Calculated properties

Compound  Space group  Case  Method  Result
AgIn3P2Te2  P-4m2  -  PET-MAD-S 1.6 (machine-learned potential)  shear modulus (Hill average) 19.39 GPa; Young's modulus (Hill average) 51.71 GPa; elastic constant C11 83.60 GPa; elastic constant C12 26.69 GPa; elastic constant C13 42.96 GPa; elastic constant C33 72.84 GPa
CaF2-type nickel disilicide  -  applied [110]–[001] shear of +6.75%  LDA  lowest optical phonon at the zone centre (negative if imaginary) 284.5 cm⁻¹